First-principles data

Calculations on an In atom (neighbours O at 2.05, 2.17, 2.18, 2.20, 2.32 and 2.60 Å; nearest metal Zn at 3.13 Å; 4.5 Å from the defect) at an O vacancy (charge +1; the missing O was bonded to 2 Ga and 1 Zn; nearest metals Ga at 1.8 Å, Ga at 1.8 Å, Zn at 2.2 Å, Ga at 3.2 Å and In at 3.4 Å) in reduced-density amorphous InGaZnO4 (ρ = 5.24 g cm⁻³) with HSE06 on r2SCAN geometries (remark: not checked against measurements; a learned potential made the glass; this method's Ga and In couplings were 30 to 70% too small in two measured radicals; the isotropic part lacks core polarization; this form is never the stable one in HSE06) yield a ¹¹⁵In Fermi contact hyperfine coupling of 84.0 MHz, a principal value of A(¹¹⁵In) with the smallest magnitude of 81.0 MHz, a principal value of A(¹¹⁵In) with the second-largest magnitude of 81.0 MHz and a principal hyperfine parameter A_ii of ¹¹⁵In (largest in magnitude) of 88.0 MHz.